Calculated properties

We ran r2SCAN+rVV10 on SbPSO7 (P1) (species: H2O) and found that its −ΔE_rxn for H2O uptake is 1.22 eV per molecule and its first-step H2O uptake by mass is 6.1 %.

We ran vdW-DF-cx on NaBa3S3Br (R3m) (species: H2O) and found that its −ΔE_rxn for H2O uptake is 0.68 eV per molecule and its first-step H2O uptake by mass is 0.0 %.